Simulation summary

When one CO molecule in Si₄O₅N₂ in the amorphous state (at one cell's bottleneck, in a ring of 6 Si, 1 N and 5 O atoms, centred 1.98 Å from the nearest atom of the undisturbed glass, closest contact C to O 2.39 Å) is calculated with transition-state theory on r2SCAN+rVV10 (remark: not checked against measurements; a learned potential made the glass; for the intact gas, which may also react with the glass; uncertain by an order of magnitude or more; a real film may be far more permeable), the log₁₀[P/(mol m⁻¹ s⁻¹ Pa⁻¹)] (that cell, dilute gas, 25 °C) is -42.4, the log₁₀[P/(mol m⁻¹ s⁻¹ Pa⁻¹)] (that cell, dilute gas, 200 °C) is -32.5, the log₁₀[P/(mol m⁻¹ s⁻¹ Pa⁻¹)] (that cell, dilute gas, 400 °C) is -27.4 and the log₁₀[P/(mol m⁻¹ s⁻¹ Pa⁻¹)] (that cell, dilute gas, 900 °C) is -22.1.

When one Cl2 molecule in borophosphosilicate glass with three B and two P to 14 Si (modelled as Si28B6P4O75) (at one cell's bottleneck, in a ring of 11 Si, 2 B, 1 P and 14 O atoms, centred 1.82 Å from the nearest atom of the undisturbed glass, closest contact Cl to O 2.68 Å) is calculated with transition-state theory on r2SCAN+rVV10 (remark: not checked against measurements; the glass is a bond-switching model; uncertain by an order of magnitude or more; a real film may be far more permeable), the log₁₀[P/(mol m⁻¹ s⁻¹ Pa⁻¹)] (that cell, dilute gas, 200 °C) is -27.2, the log₁₀[P/(mol m⁻¹ s⁻¹ Pa⁻¹)] (that cell, dilute gas, 400 °C) is -23.7 and the log₁₀[P/(mol m⁻¹ s⁻¹ Pa⁻¹)] (that cell, dilute gas, 900 °C) is -20.1.

We ran transition-state theory on r2SCAN+rVV10 on one triplet O2 molecule in glassy SiO₂ of low density (at one cell's bottleneck, in a ring of 9 Si and 9 O atoms, centred 2.63 Å from the nearest atom of the undisturbed glass, closest contact O to O 2.74 Å) (remark: not checked against measurements; the glass is a bond-switching model; the search can miss sites where the gas takes an electron or reacts; uncertain by an order of magnitude or more; a real film may be far more permeable) and found that its log₁₀[P/(mol m⁻¹ s⁻¹ Pa⁻¹)] (that cell, dilute gas, 25 °C) is -12.5, its log₁₀[P/(mol m⁻¹ s⁻¹ Pa⁻¹)] (that cell, dilute gas, 200 °C) is -12.9, its log₁₀[P/(mol m⁻¹ s⁻¹ Pa⁻¹)] (that cell, dilute gas, 400 °C) is -13.1 and its log₁₀[P/(mol m⁻¹ s⁻¹ Pa⁻¹)] (that cell, dilute gas, 900 °C) is -13.1.

We ran transition-state theory on PBE0-D3(BJ) on r2SCAN+rVV10 geometries on one Ar atom in amorphous silicon oxycarbide with 9% C and no H (modelled as Si42C10O64) (remark: not checked against measurements; the glass is a bond-switching model; may hold only below about 10^5 Pa; uncertain by an order of magnitude or more; a real film may be far more permeable; in some cells the top is approximate, as no saddle converged) and found that its dilute-gas permeability at 25 °C (log10 of the value in mol/(m s Pa), median of 5 cells) is -29.7.

We ran transition-state theory on r2SCAN+rVV10 on one Ne atom in OSG (SiCOH) with one methyl group per three Si atoms (modeled as Si₃₀C₁₀O₅₅H₃₀) (at one cell's bottleneck, centred 2.05 Å from the nearest atom of the undisturbed glass, closest contact Ne to H 2.22 Å) (remark: not checked against measurements; the glass is a bond-switching model; uncertain by an order of magnitude or more; a real film may be far more permeable) and found that its log₁₀[P/(mol m⁻¹ s⁻¹ Pa⁻¹)] (that cell, dilute gas, 25 °C) is -13.1, its log₁₀[P/(mol m⁻¹ s⁻¹ Pa⁻¹)] (that cell, dilute gas, 200 °C) is -13.1 and its log₁₀[P/(mol m⁻¹ s⁻¹ Pa⁻¹)] (that cell, dilute gas, 400 °C) is -13.1.

We ran transition-state theory on PBE0-D3(BJ) on r2SCAN+rVV10 geometries on one HCl molecule in a-SiOCN containing 11 at.% H (Si₄₀O₄₀N₁₈C₁₀H₁₄ cell) (remark: not checked against measurements; the glass is a bond-switching model; for the intact gas, which may also react with the glass; uncertain by an order of magnitude or more; a real film may be far more permeable) and found that its dilute-gas permeability at 200 °C (log10 of the value in mol/(m s Pa), median of 5 cells) is -26.3 and its dilute-gas permeability at 400 °C (log10 of the value in mol/(m s Pa), median of 5 cells) is -23.0.

When one HCl molecule in hydrogenated amorphous silicon carbonitride (SiCN:H) with 39% H (modelled as Si36N22C28H54) (at one cell's bottleneck, in a ring of 9 Si, 6 C and 3 N atoms, centred 2.03 Å from the nearest atom of the undisturbed glass, closest contact H to C 1.95 Å) is calculated with transition-state theory on r2SCAN+rVV10 (remark: not checked against measurements; the glass is a bond-switching model; may hold only below about 10^4 Pa; for the intact gas, which may also react with the glass; the top is approximate, as no saddle converged; uncertain by an order of magnitude or more; a real film may be far more permeable), the log₁₀[P/(mol m⁻¹ s⁻¹ Pa⁻¹)] (that cell, dilute gas, 25 °C) is -25.6.

When one Kr atom in Si₄₄N₆₂H₂₆ model of a-SiN:H with 20% hydrogen content (at one cell's bottleneck, in a ring of 8 Si and 8 N atoms, centred 1.32 Å from the nearest atom of the undisturbed glass, closest contact Kr to H 2.33 Å) is calculated with transition-state theory on r2SCAN+rVV10 (remark: not checked against measurements; the glass is a bond-switching model; uncertain by an order of magnitude or more; a real film may be far more permeable), the log₁₀[P/(mol m⁻¹ s⁻¹ Pa⁻¹)] (that cell, dilute gas, 25 °C) is -76.7, the log₁₀[P/(mol m⁻¹ s⁻¹ Pa⁻¹)] (that cell, dilute gas, 200 °C) is -53.8 and the log₁₀[P/(mol m⁻¹ s⁻¹ Pa⁻¹)] (that cell, dilute gas, 400 °C) is -42.1.

When one Xe atom in amorphous SiCN:H with a hydrogen content of 21 at.% (simulation cell Si₄₆N₃₂C₂₆H₂₈) (at one cell's bottleneck, centred 2.21 Å from the nearest atom of the undisturbed glass, closest contact Xe to H 2.54 Å) is calculated with transition-state theory on r2SCAN+rVV10 (remark: not checked against measurements; the glass is a bond-switching model; bonds of the glass change; the gas only turns or shifts at the saddle; uncertain by an order of magnitude or more; a real film may be far more permeable), the log₁₀[P/(mol m⁻¹ s⁻¹ Pa⁻¹)] (that cell, dilute gas, 25 °C) is -90.8, the log₁₀[P/(mol m⁻¹ s⁻¹ Pa⁻¹)] (that cell, dilute gas, 200 °C) is -62.6 and the log₁₀[P/(mol m⁻¹ s⁻¹ Pa⁻¹)] (that cell, dilute gas, 400 °C) is -48.3.

When one Kr atom in organosilicate glass (SiCOH) with two methyl groups to three Si (modelled as Si27C18O45H54) (at one cell's bottleneck, centred 2.53 Å from the nearest atom of the undisturbed glass, closest contact Kr to H 2.77 Å) is calculated with transition-state theory on r2SCAN+rVV10 (remark: not checked against measurements; the glass is a bond-switching model; uncertain by an order of magnitude or more; a real film may be far more permeable), the log₁₀[P/(mol m⁻¹ s⁻¹ Pa⁻¹)] (that cell, dilute gas, 25 °C) is -17.4, the log₁₀[P/(mol m⁻¹ s⁻¹ Pa⁻¹)] (that cell, dilute gas, 200 °C) is -16.1 and the log₁₀[P/(mol m⁻¹ s⁻¹ Pa⁻¹)] (that cell, dilute gas, 400 °C) is -15.3.

When one Kr atom in C₉₆H₅₄ model of a-C:H at 36 at% H (at one cell's bottleneck, in a ring of 24 C atoms, centred 1.75 Å from the nearest atom of the undisturbed glass, closest contact Kr to H 2.17 Å) is calculated with transition-state theory on r2SCAN+rVV10 (remark: not checked against measurements; the glass is a bond-switching model; uncertain by an order of magnitude or more; a real film may be far more permeable), the log₁₀[P/(mol m⁻¹ s⁻¹ Pa⁻¹)] (that cell, dilute gas, 25 °C) is -52.2, the log₁₀[P/(mol m⁻¹ s⁻¹ Pa⁻¹)] (that cell, dilute gas, 200 °C) is -38.2 and the log₁₀[P/(mol m⁻¹ s⁻¹ Pa⁻¹)] (that cell, dilute gas, 400 °C) is -31.1.

When one Xe atom in sp²-bonded a-BN (at one cell's bottleneck, in a ring of 7 B and 7 N atoms, centred 1.55 Å from the nearest atom of the undisturbed glass, closest contact Xe to B 2.44 Å) is calculated with transition-state theory on r2SCAN+rVV10 (remark: not checked against measurements; the glass is a bond-switching model; bonds of the glass change; uncertain by an order of magnitude or more; a real film may be far more permeable), the log₁₀[P/(mol m⁻¹ s⁻¹ Pa⁻¹)] (that cell, dilute gas, 25 °C) is -124.8, the log₁₀[P/(mol m⁻¹ s⁻¹ Pa⁻¹)] (that cell, dilute gas, 200 °C) is -84.1 and the log₁₀[P/(mol m⁻¹ s⁻¹ Pa⁻¹)] (that cell, dilute gas, 400 °C) is -63.5.

We ran transition-state theory on r2SCAN on r2SCAN+rVV10 geometries on one Xe atom in Si₃₂P₄O₇₄ supercell representing PSG with Si/P = 8 (remark: not checked against measurements; the glass is a bond-switching model; uncertain by an order of magnitude or more; a real film may be far more permeable; in some cells the gas only turns or shifts at the saddle, or counted from a lower form of the glass) and found that its dilute-gas permeability at 25 °C (log10 of the value in mol/(m s Pa), median of 5 cells) is -61.0, its dilute-gas permeability at 200 °C (log10 of the value in mol/(m s Pa), median of 5 cells) is -43.8, its dilute-gas permeability at 400 °C (log10 of the value in mol/(m s Pa), median of 5 cells) is -35.1 and its dilute-gas permeability at 900 °C (log10 of the value in mol/(m s Pa), median of 5 cells) is -26.3.

We ran transition-state theory on PBE0-D3(BJ) on r2SCAN+rVV10 geometries on one HF molecule in OSG network (SiCOH) of composition Si₃₂C₁₆O₄₈H₃₂ whose bridging units are 25% CH₂ (remark: not checked against measurements; the glass is a bond-switching model; may hold only below about 10^2 Pa; uncertain by an order of magnitude or more; a real film may be far more permeable) and found that its dilute-gas permeability at 25 °C (log10 of the value in mol/(m s Pa), median of 5 cells) is -14.4.

When one CO molecule in SiO₂ (amorphous, Si:OH = 6:1, model formula Si₃₆O₇₅H₆) is calculated with transition-state theory on r2SCAN+rVV10 (remark: not checked against measurements; the glass is a bond-switching model; uncertain by an order of magnitude or more; a real film may be far more permeable; in some cells one of the path's saddles is unconfirmed, so the barrier may be too low, or what the saddle joins is unconfirmed, or the top is approximate, as no saddle converged), the dilute-gas permeability at 25 °C (log10 of the value in mol/(m s Pa), median of 5 cells) is -25.8, the dilute-gas permeability at 200 °C (log10 of the value in mol/(m s Pa), median of 5 cells) is -21.7 and the dilute-gas permeability at 400 °C (log10 of the value in mol/(m s Pa), median of 5 cells) is -19.6.

We ran transition-state theory on r2SCAN on r2SCAN+rVV10 geometries on one N2 molecule in HfO₂ in the amorphous state (remark: not checked against measurements; a learned potential made the glass; for the intact gas, which may also react with the glass; uncertain by an order of magnitude or more; a real film may be far more permeable; in some cells the gas reacts beyond the saddle, or a lower path may be missing, or the gas is partly an ion, which semilocal DFT favours, or the gas only turns or shifts at the saddle) and found that its dilute-gas permeability at 25 °C (log10 of the value in mol/(m s Pa), median of 5 cells) is -103.7, its dilute-gas permeability at 200 °C (log10 of the value in mol/(m s Pa), median of 5 cells) is -71.0 and its dilute-gas permeability at 400 °C (log10 of the value in mol/(m s Pa), median of 5 cells) is -54.5.

When one HF molecule in a-SiBCN containing 8 at.% H (Si₂₈B₂₄N₅₄C₈H₁₀ cell) is calculated with transition-state theory on PBE0-D3(BJ) on r2SCAN+rVV10 geometries (remark: not checked against measurements; the glass is a bond-switching model; for the intact gas, which may also react with the glass; may be too low, as a cell with no path isn't counted; uncertain by an order of magnitude or more; a real film may be far more permeable; in some cells the gas reacts beyond the saddle), the dilute-gas permeability at 200 °C (log10 of the value in mol/(m s Pa), median of 3 cells) is -14.1 and the dilute-gas permeability at 400 °C (log10 of the value in mol/(m s Pa), median of 3 cells) is -14.2.

We ran transition-state theory on r2SCAN+rVV10 on one He atom in non-crystalline SiC hydrogenated to 42 at.% H (cell formula Si₄₀C₄₄H₆₀) (at one cell's bottleneck, in a ring of 9 Si and 9 C atoms, centred 1.66 Å from the nearest atom of the undisturbed glass, closest contact He to H 1.94 Å) (remark: not checked against measurements; the glass is a bond-switching model; uncertain by an order of magnitude or more; a real film may be far more permeable) and found that its log₁₀[P/(mol m⁻¹ s⁻¹ Pa⁻¹)] (that cell, dilute gas, 25 °C) is -23.6, its log₁₀[P/(mol m⁻¹ s⁻¹ Pa⁻¹)] (that cell, dilute gas, 200 °C) is -19.8 and its log₁₀[P/(mol m⁻¹ s⁻¹ Pa⁻¹)] (that cell, dilute gas, 400 °C) is -17.8.